DFT-r2SCAN run on Ba2ZnAlF9 (Pnma, No. 62), neutral vacant Zn site (VZn), zinc-rich environment finished: formation enthalpy = 8.56 eV
DFT-r2SCAN run on Zr4Ta9C11 (P-3m1, No. 164) finished: crystal density = 11.87 g/cm³, signed distance to the hull of all other phases (positive above) = 12 meV/atom, E_coh per atom = 8.24 eV/atom, D(E_F) = 0.28 per eV per atom
r2SCAN+U+rVV10 run on NaCu3O4 (Pm-3n) finished: V/N = 9.9 Å^3/atom
DFT-r2SCAN run on Mn5Fe2 (C2/m, No. 12) finished: largest atomic magnetic moment = 3.55 μB, magnetization = 0.00 T, magnitude of the spin polarisation of the Fermi-level density of states = 0.00 %, energy gain of the FM state over the most stable alternative spin configuration = -99.5 meV per magnetic atom
DFT-r2SCAN run on Ti2AgC (R-3m, No. 166) finished: V/N = 14.3 Å^3/atom
r2SCAN+rVV10 run on SnGe2As4 (I-4), neutral Ge vacancy finished: ΔM_tot per vacancy = 0.00 μB
DFT-r2SCAN run on TmLu3Al8 (P3m1, No. 156) finished: shear modulus G = 70 GPa, Young modulus = 167 GPa
DFT-PBEsol run on Hf3Sn2C2 (P-3m1, No. 164) finished: calculated band gap = 0.00 eV